DFT results

Crystal & Case & Theory & Length of the shortest bond between central Sb and ligand O [Å] & Longest Sb–O distance from the central atom to a ligand [Å] & min ∠O-Sb-O [°] & Widest angle at antimony between two Sb–O bonds [°] \\
\hline
gaseous Sb(OH)(OiPr)2 & name: hydroxodiisopropoxoantimony & ωB97X-D3(BJ) & 1.939 & 1.953 & 90 & 101 \\